First-principles data

Q: What does r2SCAN+rVV10 give for a neutral Al atom on Si's site in clean Si(001)-(2×1) surface with As as the topmost atomic layer (slab model with a 2.36 nm² lateral cell) (remark: includes a rearrangement of the surface)?
A: The mean Al–host bond length in the third atomic layer (under a dimer row) is 2.41 angstrom.